Relaxed structures from a DFT study of these cases:
- a layer of atomic N on the Si-terminated TaSi2(10-12) surface; 4.9 N atoms/nm²
- subsurface interstitial N under the Si-terminated TaSi2(10-12) surface
- inward diffusion of N at the Si-terminated TaSi2(10-12) surface
- outward diffusion of N at the Si-terminated TaSi2(10-12) surface
- the transition state for diffusion of N into the Si-terminated TaSi2(10-12) surface

They can include metastable forms, forms that only their symmetry keeps from distorting, and reference structures, such as a clean host or a free molecule. Many lattices were held, and may come from another functional. Learned potentials proposed many of the starting structures, and made any amorphous part.

A slab (5 N, 52 Si and 24 Ta atoms), relaxed in rev-vdW-DF2 with the first 24 atoms held:
81
Lattice="9.6002 0 0 0 10.607 0 0 0 23.9" pbc="T T F"
Si 1.147 6.573 5.538
Si 5.947 6.573 5.538
Si 3.547 10.157 5.5
Si 8.347 10.157 5.5
Si 2.4 2.47 5.988
Si 7.2 2.47 5.988
Si 3.654 5.536 6.361
Si 8.454 5.536 6.361
Ta 1.2 9.047 6.38
Ta 6 9.047 6.38
Ta 0 1.433 6.81
Ta 4.8 1.433 6.81
Ta 1.2 4.425 7.24
Ta 6 4.425 7.24
Si 3.654 7.937 7.259
Si 8.454 7.937 7.259
Si 2.4 0.395 7.632
Si 7.2 0.395 7.632
Si 3.547 3.315 8.12
Si 8.347 3.315 8.12
Si 1.147 6.899 8.082
Si 5.947 6.899 8.082
Si 0 9.819 8.569
Si 4.8 9.819 8.569
Si 1.259 2.271 8.934
Si 6.067 2.282 8.93
Ta 3.581 5.808 8.993
Ta 8.394 5.809 8.98
Ta 2.398 8.789 9.427
Ta 7.198 8.791 9.419
Ta 8.408 1.082 9.722
Si 1.217 4.682 9.834
Si 6.004 4.705 9.82
Ta 3.605 1.181 9.861
Si 0.004 7.778 10.239
Si 4.794 7.777 10.242
Si 5.943 0.071 10.74
Si 3.538 3.668 10.705
Si 1.145 0.068 10.751
Si 8.209 3.96 10.752
Si 2.393 6.593 11.18
Si 7.171 6.642 11.157
N 8.402 2.319 11.309
Ta 1.139 2.581 11.592
Ta 6.067 2.594 11.589
Si 3.657 9.657 11.599
Si 8.474 9.666 11.572
Ta 0.02 5.633 12.019
Ta 4.798 5.575 12.003
Si 3.671 1.488 12.469
Ta 1.207 8.534 12.457
Ta 5.985 8.562 12.454
Si 8.584 1.447 12.814
Si 2.398 4.568 12.785
Si 7.152 4.614 12.894
Si 5.996 0.427 13.328
Si 3.555 7.433 13.338
Si 8.33 7.457 13.328
Si 1.142 0.406 13.356
Si 4.846 3.336 13.791
Si 9.567 3.441 13.791
Ta 8.39 9.886 14.213
Si 1.208 6.383 14.254
Si 6.015 6.448 14.254
Ta 3.565 9.953 14.261
Ta 7.184 2.428 14.637
Ta 2.45 2.321 14.661
Ta 3.513 5.149 15.028
Ta 8.378 5.332 15.011
Si 0.96 8.682 15.109
Si 5.717 8.781 15.163
N 3.56 1.046 15.641
Si 9.524 1.366 15.571
Si 5.283 1.006 15.653
Si 5.985 4.511 15.814
Si 3.623 7.663 15.915
Si 8.365 7.733 15.925
N 2.456 8.973 15.906
N 7.267 9.074 15.906
N 2.304 3.932 16.029
Si 0.57 3.712 16.15

A slab (5 N, 52 Si and 24 Ta atoms), relaxed in rev-vdW-DF2 with the first 24 atoms held:
81
Lattice="9.6002 0 0 0 10.607 0 0 0 23.9" pbc="T T F"
Si 1.147 6.573 5.538
Si 5.947 6.573 5.538
Si 3.547 10.157 5.5
Si 8.347 10.157 5.5
Si 2.4 2.47 5.988
Si 7.2 2.47 5.988
Si 3.654 5.536 6.361
Si 8.454 5.536 6.361
Ta 1.2 9.047 6.38
Ta 6 9.047 6.38
Ta 0 1.433 6.81
Ta 4.8 1.433 6.81
Ta 1.2 4.425 7.24
Ta 6 4.425 7.24
Si 3.654 7.937 7.259
Si 8.454 7.937 7.259
Si 2.4 0.395 7.632
Si 7.2 0.395 7.632
Si 3.547 3.315 8.12
Si 8.347 3.315 8.12
Si 1.147 6.899 8.082
Si 5.947 6.899 8.082
Si 0 9.819 8.569
Si 4.8 9.819 8.569
Si 1.344 2.309 8.745
Si 6.06 2.267 8.934
Ta 3.579 5.798 8.988
Ta 8.382 5.795 8.982
Ta 2.404 8.74 9.395
Ta 7.178 8.782 9.43
Ta 8.461 1.171 9.847
Si 6.042 4.688 9.835
Ta 3.529 1.171 9.855
Si 1.24 4.676 9.852
N 1.225 1.392 10.249
Si 4.785 7.766 10.236
Si 9.588 7.729 10.258
Si 5.918 0.076 10.726
Si 3.531 3.684 10.705
Si 8.332 3.682 10.699
Si 0.993 10.357 10.721
Si 2.376 6.604 11.184
Si 7.167 6.593 11.167
Ta 5.977 2.564 11.563
Si 8.385 9.649 11.607
Si 3.597 9.663 11.601
Ta 1.194 2.715 11.775
Ta 4.796 5.581 11.994
Ta 9.592 5.58 12.016
Ta 5.963 8.546 12.434
Si 8.453 1.447 12.492
Si 3.629 1.484 12.496
Ta 1.175 8.544 12.49
Si 7.169 4.546 12.806
Si 2.414 4.667 12.835
Si 5.886 0.395 13.319
Si 3.539 7.444 13.332
Si 8.309 7.44 13.325
Si 1.051 0.423 13.423
Si 4.797 3.331 13.782
Si 9.467 3.368 13.829
Si 6.007 6.406 14.231
Ta 8.307 9.897 14.234
Si 1.146 6.37 14.266
Ta 3.507 9.95 14.268
Ta 7.141 2.345 14.51
Ta 2.406 2.334 14.677
Ta 8.33 5.316 14.981
Ta 3.512 5.166 15.074
Si 0.891 8.683 15.131
Si 5.668 8.725 15.128
Si 9.454 1.386 15.538
Si 5.223 1.055 15.632
N 3.502 1.032 15.669
Si 5.962 4.427 15.774
Si 3.55 7.665 15.92
Si 8.323 7.715 15.943
N 2.392 8.97 15.92
N 7.204 9.053 15.891
N 2.241 3.964 16.013
Si 0.519 3.719 16.207

A slab (5 N, 52 Si and 24 Ta atoms), relaxed in rev-vdW-DF2 with the first 24 atoms held:
81
Lattice="9.6002 0 0 0 10.607 0 0 0 23.9" pbc="T T F"
Si 1.147 6.573 5.538
Si 5.947 6.573 5.538
Si 3.547 10.157 5.5
Si 8.347 10.157 5.5
Si 2.4 2.47 5.988
Si 7.2 2.47 5.988
Si 3.654 5.536 6.361
Si 8.454 5.536 6.361
Ta 1.2 9.047 6.38
Ta 6 9.047 6.38
Ta 0 1.433 6.81
Ta 4.8 1.433 6.81
Ta 1.2 4.425 7.24
Ta 6 4.425 7.24
Si 3.654 7.937 7.259
Si 8.454 7.937 7.259
Si 2.4 0.395 7.632
Si 7.2 0.395 7.632
Si 3.547 3.315 8.12
Si 8.347 3.315 8.12
Si 1.147 6.899 8.082
Si 5.947 6.899 8.082
Si 0 9.819 8.569
Si 4.8 9.819 8.569
Si 1.247 2.26 8.923
Si 6.06 2.261 8.908
Ta 3.582 5.792 8.98
Ta 8.396 5.79 8.978
Ta 2.39 8.773 9.413
Ta 7.186 8.768 9.427
Ta 8.396 1.151 9.84
Si 1.242 4.671 9.812
Si 6.044 4.681 9.806
Ta 3.601 1.157 9.851
Si 0 7.761 10.227
Si 4.787 7.754 10.211
Si 1.134 0.042 10.734
Si 5.937 0.048 10.743
Si 3.534 3.648 10.667
Si 8.354 3.639 10.659
Si 7.183 6.58 11.14
Si 2.375 6.581 11.166
Ta 1.206 2.529 11.535
Ta 5.986 2.568 11.501
Si 3.624 9.608 11.585
Si 8.422 9.616 11.59
Ta 4.798 5.557 11.943
Ta 9.591 5.552 11.941
Si 3.655 1.419 12.442
Si 8.471 1.398 12.432
Ta 5.96 8.494 12.418
Ta 1.176 8.513 12.46
Si 7.198 4.53 12.736
Si 2.376 4.531 12.764
Si 5.91 0.609 13.285
Si 3.543 7.361 13.343
Si 8.336 7.377 13.316
Si 1.078 0.378 13.351
Si 9.559 3.315 13.657
Si 4.813 3.367 13.688
Si 1.164 6.299 14.222
Si 5.973 6.314 14.228
N 5.758 9.705 14.177
Ta 3.55 9.885 14.239
Ta 8.255 9.849 14.266
Ta 7.236 2.385 14.443
Ta 2.428 2.271 14.606
Ta 8.361 5.192 14.919
Ta 3.486 5.09 15.009
Si 0.924 8.638 15.103
Si 9.51 1.313 15.442
Si 5.813 8.438 15.412
N 3.681 0.984 15.58
Si 5.197 1.769 15.71
Si 5.978 4.375 15.833
N 2.458 8.963 15.835
Si 3.609 7.624 15.934
N 2.306 3.846 16.031
Si 8.536 7.519 15.979
N 7.394 8.833 15.999
Si 0.577 3.65 16.054

A slab (5 N, 52 Si and 24 Ta atoms), relaxed in rev-vdW-DF2 with the first 24 atoms held:
81
Lattice="9.6002 0 0 0 10.607 0 0 0 23.9" pbc="T T F"
Si 1.147 6.573 5.538
Si 5.947 6.573 5.538
Si 3.547 10.157 5.5
Si 8.347 10.157 5.5
Si 2.4 2.47 5.988
Si 7.2 2.47 5.988
Si 3.654 5.536 6.361
Si 8.454 5.536 6.361
Ta 1.2 9.047 6.38
Ta 6 9.047 6.38
Ta 0 1.433 6.81
Ta 4.8 1.433 6.81
Ta 1.2 4.425 7.24
Ta 6 4.425 7.24
Si 3.654 7.937 7.259
Si 8.454 7.937 7.259
Si 2.4 0.395 7.632
Si 7.2 0.395 7.632
Si 3.547 3.315 8.12
Si 8.347 3.315 8.12
Si 1.147 6.899 8.082
Si 5.947 6.899 8.082
Si 0 9.819 8.569
Si 4.8 9.819 8.569
Si 1.256 2.263 8.92
Si 6.058 2.269 8.928
Ta 3.588 5.793 8.98
Ta 8.389 5.793 8.979
Ta 2.386 8.774 9.408
Ta 7.188 8.77 9.417
Ta 3.597 1.159 9.843
Ta 8.405 1.162 9.833
Si 1.247 4.672 9.813
Si 6.049 4.683 9.822
Si 4.793 7.752 10.223
Si 9.596 7.76 10.217
Si 1.137 0.049 10.721
Si 5.95 0.055 10.682
Si 3.542 3.642 10.679
Si 8.355 3.656 10.658
Si 7.175 6.6 11.138
Si 2.38 6.577 11.154
Ta 1.202 2.539 11.534
Ta 6.02 2.53 11.576
Si 3.623 9.613 11.561
Si 8.439 9.631 11.577
Ta 9.596 5.572 11.936
Ta 4.802 5.539 11.969
Si 3.623 1.427 12.435
Si 8.463 1.418 12.415
Ta 1.187 8.516 12.427
Ta 5.965 8.527 12.425
Si 7.208 4.572 12.727
Si 2.38 4.55 12.764
Si 5.779 0.353 13.233
Si 1.066 0.377 13.347
Si 3.543 7.376 13.291
Si 8.328 7.441 13.28
Si 9.569 3.33 13.656
Si 4.821 3.357 13.713
Si 1.169 6.312 14.196
Si 6.046 6.342 14.21
Ta 3.443 9.838 14.19
Ta 8.187 9.947 14.295
Ta 7.243 2.398 14.401
Ta 2.476 2.239 14.627
N 6.393 0.653 14.917
Ta 8.399 5.255 14.886
Ta 3.511 5.103 15.009
Si 0.863 8.63 15.061
Si 5.638 8.565 15.143
N 3.695 0.955 15.46
Si 9.588 1.369 15.467
Si 6.004 4.364 15.719
Si 3.481 7.572 15.889
Si 8.353 7.607 15.916
N 2.37 8.914 15.861
N 7.197 8.884 15.903
Si 0.607 3.702 16.047
N 2.345 3.848 16.006
Si 5.137 0.379 16.278

A slab (5 N, 52 Si and 24 Ta atoms), relaxed in rev-vdW-DF2 with the first 24 atoms held:
81
Lattice="9.6002 0 0 0 10.607 0 0 0 23.9" pbc="T T F"
Si 1.147 6.573 5.538
Si 5.947 6.573 5.538
Si 3.547 10.157 5.5
Si 8.347 10.157 5.5
Si 2.4 2.47 5.988
Si 7.2 2.47 5.988
Si 3.654 5.536 6.361
Si 8.454 5.536 6.361
Ta 1.2 9.047 6.38
Ta 6 9.047 6.38
Ta 0 1.433 6.81
Ta 4.8 1.433 6.81
Ta 1.2 4.425 7.24
Ta 6 4.425 7.24
Si 3.654 7.937 7.259
Si 8.454 7.937 7.259
Si 2.4 0.395 7.632
Si 7.2 0.395 7.632
Si 3.547 3.315 8.12
Si 8.347 3.315 8.12
Si 1.147 6.899 8.082
Si 5.947 6.899 8.082
Si 0 9.819 8.569
Si 4.8 9.819 8.569
Si 1.255 2.263 8.919
Si 6.062 2.261 8.926
Ta 3.584 5.792 8.979
Ta 8.385 5.79 8.981
Ta 2.388 8.774 9.41
Ta 7.186 8.775 9.418
Ta 3.603 1.161 9.845
Ta 8.409 1.16 9.819
Si 1.24 4.675 9.813
Si 6.042 4.667 9.824
Si 4.791 7.754 10.222
Si 9.597 7.756 10.216
Si 1.142 0.05 10.718
Si 5.946 0.052 10.748
Si 3.533 3.648 10.67
Si 8.335 3.644 10.664
Si 7.173 6.584 11.144
Si 2.374 6.579 11.155
Ta 1.192 2.539 11.532
Ta 5.997 2.534 11.557
Si 3.635 9.618 11.572
Si 8.449 9.623 11.552
Ta 9.584 5.553 11.942
Ta 4.788 5.554 11.959
Si 3.644 1.425 12.438
Si 8.442 1.39 12.408
Ta 1.195 8.517 12.428
Ta 5.977 8.519 12.426
Si 2.37 4.557 12.75
Si 7.177 4.541 12.763
Si 1.088 0.386 13.321
Si 3.538 7.404 13.293
Si 8.325 7.401 13.271
Si 5.926 0.328 13.42
Si 4.763 3.402 13.629
Si 9.51 3.317 13.655
Si 1.16 6.302 14.202
Si 6.013 6.388 14.203
Ta 8.331 9.846 14.198
Ta 3.473 9.905 14.207
Ta 7.197 2.344 14.492
Ta 2.419 2.316 14.568
Ta 8.329 5.232 14.924
Ta 3.529 5.117 14.991
Si 0.911 8.616 15.065
Si 5.691 8.693 15.124
Si 9.506 1.337 15.399
N 3.53 1.011 15.504
Si 5.973 4.217 15.922
Si 3.568 7.631 15.868
Si 8.347 7.63 15.895
N 2.395 8.925 15.877
N 7.248 8.97 15.852
Si 0.563 3.685 16.042
N 2.29 3.911 15.978
N 5.994 2.399 16.121
Si 5.136 0.868 16.172
